| Crystal | Method | Remark | ΔE_rxn (species adsorbed separately) [eV] |
|---|---|---|---|
| reaction Zr(Cp)* → Zr(cyclo[CCHCHCHCH])* + H* on Si-terminated ZrSi2(021) (axes c < a < b) | RPBE//rev-vdW-DF2 | this method puts whole depositions too far uphill | 0.74 |